amorphous indium gallium zinc oxide with an atomic ratio of In:Ga:Zn = 5:1:3, O atom (bonded to 2 In and 2 Zn; 3.22 Å from the defect) at an O vacancy holding one H (charge +1; as H on metal; the missing O was bonded to 1 In, 1 Ga and 1 Zn; nearest metals Ga at 1.7 Å, Zn at 1.8 Å, In at 2.3 Å, Zn at 3.4 Å and In at 3.5 Å) | r2SCAN meta-GGA (remark: such values missed their lab check; a learned potential made the glass) | NQCC C_Q for ¹⁷O 3.18 MHz | EFG tensor asymmetry 0.33
OH-terminated α-cristobalite SiO<sub>2</sub>(101) with 4.9 single Si-OH groups per nm², band of the antisymmetric C-H stretch of CH3 bonded to C (2 modes per cell) at the reacting site before the step O-Hf(NEtMe)(OH)2* + H2O → O-Hf(OH)3* + HNEtMe (earlier: Hf(NEtMe)4 binds at O-H and loses NEtMe as HNEtMe, then H2O replaces the grafted group's NEtMe with OH, releasing HNEtMe (twice)), simulation cell of 1.6 nm² | r2SCAN+rVV10 (remark: such values missed their lab check in r2SCAN+rVV10) | min. harmonic freq. in the band 3091 1/cm | harmonic wavenumber of the highest mode in the band 3101 1/cm | harmonic frequency (E ⊥ surface) 3091 1/cm | ω<sub>harm</sub> (E ∥ surface) 3100 1/cm
3C-SiC (F-43m), Pd on Si's site, charge +2 | PBEsol (partly with r2SCAN force constants) + T-matrix (remark: not checked against measurements; the defect's scattering is probably a little low; a charged defect's resonance can depend on the cell's size; from a small supercell, whose images affect the defect strongly) | first (lowest) phonon-scattering resonance frequency, from phase shifts, whether sharp or broad 4.1 THz
bare TiN(100), Si atom (in SiH3; bonded to 3 H, and to N of the surface) of the adsorbed product of the step Si2H6 → SiH3* + SiH3*, coverage 0.86 per nm² | RPBE ΔSCF on r2SCAN+rVV10 geometries (remark: not checked against measurements; the product may have lower forms) | Si 2p3/2 binding energy shift with respect to Si bound to 3 H and another Si in gaseous Si<sub>2</sub>H<sub>6</sub> (adsorbate-free surface's work function added) -2.26 eV
aniline adsorbed on hydroxylated α-Al2O3(1-102), with 4.1 terminal OH and 4.1 bridging OH per nm², adsorbed as the whole molecule, 0.82 per square nanometre | rev-vdW-DF2//r2SCAN+rVV10 (remark: not checked against measurements) | adsorption energy, defined as E(adsorbate/surface) − E(surface) − E(free adsorbate) -1.81 eV
acetic acid adsorbed on bare Si(111), with adatoms and rest atoms (2×2), adsorbed as the whole molecule, 0.65 per square nanometre | r2SCAN+rVV10 (remark: at best metastable, as a reacted form is lower in r2SCAN+rVV10; a bond of the surface opens) | substrate deformation energy E<sub>def</sub>,sub 1.27 eV | adsorbate distortion energy 3.65 eV | interaction term of the adsorption energy, with adsorbate and surface in their deformed geometries -6.01 eV | E<sub>ads</sub>,nl (nonlocal dispersion part of the adsorption energy) -0.26 eV
isolated Co atom adsorbed on Pt(111) covered by two pseudomorphic Ag overlayers | RPBE (remark: the same calculation in r2SCAN+rVV10 missed its lab check on metal adatoms; the added element's arrangement is assumed) | energy of adsorption from the free atom (negative for stable adsorption) -1.915 eV
a-In-Ga-O (cation ratio In:Ga = 2:1), O atom (bonded to 3 In and 1 Ga; 3.73 Å from the defect) at interstitial H (charge +1; as a hydroxyl; nearest metals In at 2.5 Å, In at 2.7 Å, Ga at 2.7 Å, In at 2.7 Å and In at 2.9 Å) | HSE06 on r2SCAN geometries (remark: such values missed their lab check; a learned potential made the glass) | NQCC C_Q for ¹⁷O 2.84 MHz
alpha-quartz GeO2 (P3121), Mg on Ge's site, charge -1, spin 1/2, about C2 symmetry, nucleus: Mg with 4 O at 1.87 to 1.97 Å, part of the defect, 1.96 Å from the atom with the most spin | PBEsol on HSE06 geometries | ²⁵Mg quadrupolar coupling constant C<sub>Q</sub> 13.3 MHz | spin-up minus spin-down electron count in the atom's Voronoi cell -0.006 electrons
CH<sub>3</sub>CHCH* → CH<sub>2</sub>CHCH* + H* on Rh(100) | r2SCAN+rVV10//rev-vdW-DF2 (remark: the same calculation in rev-vdW-DF2 missed its lab check) | forward activation barrier from the adsorbed reactant 0.24 eV
the reaction SiH3Cl* → SiH3* + Cl* on Si-terminated CoSi2(111) precovered with 0.7 iPr-dad per nm², 1.49 nm² cell, iPr-dad: 1,4-diisopropyl-1,4-diazabutadiene | optB88-vdW//rev-vdW-DF2 (remark: the same calculation in rev-vdW-DF2 missed its lab check on clean surfaces' barriers) | forward activation barrier from the adsorbed reactant 0.90 eV | reverse activation barrier from the separately adsorbed products 1.62 eV | E<sub>TS</sub> relative to the gas-phase reactant 0.41 eV
β-gallium(III) oxide, Ca dopant on a Ga site complexed with a Cl dopant on an O site (CaGa–ClO), charge +1, spin 1/2, on the O site with 3 Ga at a mean 1.91 Å and the Ga site with 6 O at a mean 2.00 Å, about C1 symmetry, nucleus: O with 3 Ga at 1.83 to 1.95 Å, 2.97 Å from the atom with the most spin | HSE06 hybrid DFT | a<sub>iso</sub>(¹⁷O) -4.94 MHz | A<sub>dip</sub>(¹⁷O) (A∥ = A<sub>iso</sub> + 2A_dip) -4.80 MHz | ¹⁷O quadrupole coupling constant 4.68 MHz | asymmetry parameter of the electric-field-gradient (EFG) tensor 0.45 | spin-up minus spin-down electron count in the atom's Voronoi cell 0.025 electrons | s-projected spin magnetization within the atom's PAW sphere 0.001 electrons
interstitial H near the interface of SiO2 on relaxed Si0.5Ge0.5(001), located 1.0 Å inside the amorphous SiO<sub>2</sub> layer from interface 2, coordinated by 1 Ge + 1 Si at charge +1 and by 1 Si at charge -1 | r2SCAN meta-GGA (remark: one site in one model; the same calculation in HSE06 missed its lab check) | effective correlation energy U_eff at charge state 0 -0.02 eV
antipolar orthorhombic (Pbca) HfO2 with Y on 6.25% of the cation sites and compensating vacancies on 1.56% of the O sites, clamped to the polar phase's (111) plane at -3% biaxial strain, in its own lowest orientation, one quasi-random Hf30Y2O63 cell | HSE06 on r2SCAN+rVV10 geometries (remark: not checked against measurements) | calculated band gap E<sub>g</sub> (counting any defect levels) 5.5 eV
bare a-InGaZnO<sub>4</sub>, F atom (in C5HF6O2; bonded to C; one of 6 alike) of reacted hexafluoroacetylacetone (enol) (split into C5HF6O2 (on In and Zn) and H (on O)), surface coverage 0.86 nm⁻² | PBEsol ΔSCF on r2SCAN+rVV10 geometries (remark: not checked against measurements; one small patch, and a learned potential made the glass; other products may be lower) | ΔE<sub>B</sub>(F 1s) vs. F bonded to C in gas-phase Hhfac, mean of 6 alike atoms -0.84 eV
gallium(III) arsenide, N dopant on an As site complexed with a Te dopant on an As site (NAs–TeAs), charge +1, atom: Ga with 1 N at 2.03 Å, 2 As at 2.48 Å and 1 Te at 2.74 Å, 2.0 Å from the defect | PBEsol ΔSCF on r2SCAN geometries (remark: such values missed their lab check, which had only other elements; one k-point can split like atoms by about 0.3 eV) | Ga 2p XPS chemical shift relative to the defect-free host 0.67 eV
clean m-HfO<sub>2</sub>(001), surface Hf atom (bonded to 6 O, and to F of the adsorbate; 1.1 Å below the adsorbate-free surface's top heavy atom) beside reacted BF3 (split into BF2 (on Hf and O) and F (on Hf)), surface coverage 0.95 nm⁻² | r2SCAN ΔSCF on r2SCAN+rVV10 geometries (remark: its lab check passed, but had no case like this; the surface is metastable, as it has a lower form; its calibration, in a metal, may not carry over; other products may be lower; less sure for a transition metal in a compound) | Hf 4f7/2 core ionization energy (relative to the vacuum level of the surface with no adsorbate, calibrated using one experimental peak) 22.14 eV
ordered AlSb<sub>0.75</sub>As<sub>0.25</sub> (No. 215), Sr dopant on an Al site (SrAl), ordered alloy | r2SCAN+rVV10 with HSE06 band edges (remark: this method missed its lab check) | highest stable defect charge state 0.00 e | minimum stable charge state -1 e
S adsorbed on clean Ge(100)-p(2×2) with tilted dimers, 1.6 atoms/nm², cell area 1.28 nm² | r2SCAN+rVV10 (remark: a rebuilt layer, which a real surface needn't reach; from a provisional projection) | back-bond strength as mean ICOHP before modification, Ge–Ge bonds that stay intact at surface Ge bonding to 1 added S -4.80 eV | ⟨ICOHP⟩ of intact Ge–Ge backbonds, after modification, surface Ge with 1 added S -4.74 eV
diamond-structure Ge (Fd-3m) in which Zn replaces 0.781% of the atoms (N_Zn = 3.4×10²⁰ cm⁻³), neutral dopants in a periodic supercell, undoped r2SCAN lattice parameters, without SOC, CBM taken at L | TASK on r2SCAN geometries (remark: the same calculation in HSE06 missed its lab check) | optical gap widening in a charged cell of the undoped host with as many holes and a uniform negative background 0.668 eV | Drude effective mass of the pure host with as many valence-band holes on a homogeneous negative background 0.268 mₑ | unscreened plasma energy of the pristine host with as many holes and a uniform compensating background charge 1.87 eV
AlF* + H* → Al* + HF* on Al/Ru-terminated RuAl(110) | rev-vdW-DF2 (remark: this method puts whole depositions too far uphill) | ΔE of reaction with adsorbates at infinite separation 2.31 eV
encounter complex in the gas-phase protolytic reaction of Si(CH<sub>3</sub>)<sub>2</sub>(OH)<sub>2</sub> with H<sub>2</sub>O yielding Si(CH<sub>3</sub>)(OH)<sub>3</sub> and CH<sub>4</sub>, spin multiplicity 1 | PW6B95-D3(BJ)//ωB97X-D3(BJ) (remark: not checked against measurements) | ΔH_298 with respect to the isolated reactants -24.4 kJ/mol
a-In-Ga-O (cation ratio In:Ga = 3:1), O atom (bonded to 3 In and 1 Ga; 3.44 Å from the defect) at interstitial H (charge -1; as H on metal; nearest metals Ga at 1.7 Å, In at 2.0 Å, Ga at 2.6 Å, In at 3.6 Å and Ga at 3.7 Å) | HSE06 on r2SCAN geometries (remark: such values missed their lab check; a learned potential made the glass; usually not the lowest form at this charge) | NQCC C_Q for ¹⁷O 2.75 MHz
fluorinated m-ZrO<sub>2</sub>(-111) with 18.0 F/nm², ligand transfer F* + SiCl4 → Cl* + SiFCl3, which hands Cl to a top Zr atom (originally bonded to 5 F and 3 O; already with 1 Cl in place of as many F), cell area 1.33 nm² | r2SCAN+rVV10 (remark: this method missed its lab check on barriers; a higher saddle may lie on the way; the starting surface has a lower form; the surface is metastable, as it has a lower form) | E<sub>a</sub> from the adsorbed state 1.19 eV | TS energy relative to separated reactants 0.73 eV | transition-state energy relative to the adsorbed products 0.54 eV